Calculated properties

a collision-limit estimate on r2SCAN-D4//PBE0-D3(BJ) run on gas-phase reaction WOF4(NCMe) → WOF4 + MeCN, NCMe: acetonitrile (remark: not checked against measurements) finished: log10 of the upper limit to the high-pressure-limit rate constant (s⁻¹) at 200 °C = 9.3, log10 of the upper limit to the high-pressure-limit rate constant (s⁻¹) at 300 °C = 10.7, log10 of the upper limit to the high-pressure-limit rate constant (s⁻¹) at 400 °C = 11.7
r2SCAN meta-GGA run on scandium trialuminide (Al3Sc) (space group Pm-3m, No. 221), L12 phase, under P = 4 GPa, shear on the (111) plane in the [11-2] direction, remaining stress components relaxed, shear stress and strain referred to the hydrostatically compressed state finished: ΔV/V0 at shear strain γ = 1.4% = 0.0 %, ΔV/V0 at shear strain γ = 3.5% = 0.1 %, ΔV/V0 at shear strain γ = 7% = 0.3 %, ΔV/V0 at shear strain γ = 10.5% = 0.6 %, ΔV/V0 at shear strain γ = 14% = 1.1 %, ΔV/V0 at shear strain γ = 17.5% = 1.7 %
r2SCAN meta-GGA run on niobium trialuminide (NbAl3) (space group I4/mmm, No. 139), vacancy-mediated Zr diffusion, on the Al sublattice, in a pair with one Al vacancy finished: QTAIM charge of Zr in the ground-state configuration = 0.92 e, Zr magnetic moment in the lowest-energy configuration = 0 μB, relaxation volume Ω_rel of the lowest-energy state = 7.7 Å3, d_min(Zr-Nb) in the lowest-energy configuration = 2.81 Å, d_min(Zr-Al) in the lowest-energy configuration = 2.87 Å
HSE06 on r2SCAN geometries run on amorphous In-Ga-Zn-O (In:Ga:Zn = 3:2:1), O atom (bonded to 2 In and 1 Ga; 3.01 Å from the defect) at an O vacancy (charge 0; the missing O was bonded to 1 In and 2 Ga; nearest metals Ga at 1.5 Å, Ga at 1.7 Å, In at 2.7 Å, Ga at 3.3 Å and Zn at 3.6 Å) (remark: such values missed their lab check; a learned potential made the glass) finished: C_Q (e²qQ/h) of ¹⁷O = 4.70 MHz
r2SCAN + Landauer transport run on O in the Σ = 5 (310) symmetric tilt boundary of fcc Al, tilt axis [001], interstitially segregated, 3.96 solute atoms per square nanometre (remark: this method missed its lab check on pure metals' clean boundaries; may not be converged) finished: increase in resistance-area product over the clean boundary = 0.327 fΩ m², areal resistance = 0.673 fΩ m², 1 − T̄ (T̄ = mean electron transmission probability) = 49.1 %, Landauer conductance per unit cross-sectional area = 0.7307 ×10¹⁵ S/m²
HSE06 on r2SCAN geometries run on amorphous In-Ga-Zn-O (In:Ga:Zn = 3:1:1), Zn atom (bonded to 4 O at 1.89 to 2.05 Å), undefected host, quenched structure no. 5 (remark: such values missed their lab check; a learned potential made the glass) finished: C_Q (e²qQ/h) of ⁶⁷Zn = 22.8 MHz
rev-vdW-DF2 run on Ir(111) (clean), band of the antisymmetric C-H stretch of CH3 bonded to N (mixed with the C-H stretch of CH3 bonded to N; the 2nd highest in wavenumber of 3 such; 9 modes per cell) at the reacting site after the step Ti(NMe2)4 → Ti(NMe2)3* + NMe2*, 1.0 nm² per periodic cell (remark: the product may have lower forms) finished: average length of the stretching bonds = 1.107 Å
DD-r2SCAN run on cubic yttria, Ge(Y)–H(i) complex, lowest-energy configuration for each charge state (remark: the pair may not be bound; not checked against measurements) finished: defect relaxation volume in charge state -2 at EF = E_VBM = 10.7 Å3, defect relaxation volume in charge state -2 at EF = E_CBM = 1.3 Å3, lower bound over defect orientations of the formation energy change per unit tensile biaxial strain in the (001) plane, charge -2, Fermi level at VBM = -129 meV/%, largest (most positive) strain derivative of the formation energy among defect orientations, (001) biaxial tension, charge state -2, Fermi level at the valence band maximum = -82 meV/%, strain sensitivity of the defect formation energy under [110] uniaxial tensile stress, signed minimum over orientations (q = -2, Fermi level at VBM) = -82 meV/%, strain coefficient of the formation energy (tension positive) for uniaxial loading along [110] with free lateral relaxation, most positive over orientations, charge -2, Fermi level at EV = 15 meV/%
HSE06 on r2SCAN geometries run on amorphous-phase In2O3, O atom (bonded to 4 In at 2.10 to 2.31 Å) (the higher in coupling of 2 such), undefected host, quenched structure no. 5 (remark: such values missed their lab check; a learned potential made the glass) finished: C_Q (e²qQ/h) of ¹⁷O = 3.81 MHz
r2SCAN on r2SCAN+rVV10 geometries run on AlN(0001) with 3/4 ML of F (1 ML = one per top-layer Al atom), intact adsorbed HCl, surface coverage 1.00 nm⁻² (remark: the slab has an unscreened polarization field; at best metastable, as a reacted form is lower; a bond of the surface opens) finished: vacuum level with the adsorbate relative to that of the adsorbate-free surface = 0.09 eV
RPBE run on interstitial B at the RuAl(110)/O-terminated α-quartz SiO2(0001) interface, 1.26 nm² of interface per solute atom, surface cell ratio 10:6, relative rotation 0°, residual SiO2 strain 1.1% / -1% (remark: not checked against measurements; an idealized interface, with no sites tried inside the SiO2; the partner has distorted; a lower, rearranged form isn't counted; the host has moments that may be an artifact; the interface was relaxed in a higher electronic state) finished: segregation energy at the most stable site, relative to an interstitial site in bulk RuAl (negative = favourable) = -1.14 eV
transition-state theory on r2SCAN+rVV10 run on vitreous WO3, reaction W-O + H2 → W-H + H-O of one molecule with one W-O bond, at one 1.7 Å bond picked for a low product, with the attacked W bonded to 4 O, and the leaving O to 1 W (remark: not checked against measurements; a learned potential made the glass; its cells are open ones, with large voids; the search is unsure in glasses with a metal; reducing the cations instead may be far more favourable; the attacked bond doesn't fully break; no tunnelling or back reaction) finished: log₁₀ of the elementary-step rate constant in s⁻¹ once the molecule has reached the bond, at 400 °C = 0.8, log10 of the reaction rate per bond in s⁻¹ at 400 °C, in equilibrium with the gas at 1 bar = -3.4, log₁₀ of the elementary-step rate constant in s⁻¹ once the molecule has reached the bond, at 900 °C = 5.1, log10 of the reaction rate per bond in s⁻¹ at 900 °C, in equilibrium with the gas at 1 bar = 1.0